Crystal & System & Functional & Shortest O(adsorbate)-Cu(surface) bond length [Å] \\
\hline
Ti(OEt)4 adsorbed on bare Cu(111) & coverage 0.67 per nm², intact & rev-vdW-DF2 & 2.26 \\